First-principles data

[DFT-PBEsol] SrCaAu2Sn2 (P-3m1): theoretical VBM–CBM gap = 0.00 eV
[TM] RhAsSe (P213), on the lattice of RhAsTe: theoretical VBM–CBM gap = 0.74 eV
[DD-r2SCANH] ScInS3 (P2_1/m): theoretical VBM–CBM gap = 3.07 eV
[DD-RSH-CAM] LaAgMo2O8 (I-4), biaxially strained by +1.5% in the (001) plane: theoretical VBM–CBM gap = 5.54 eV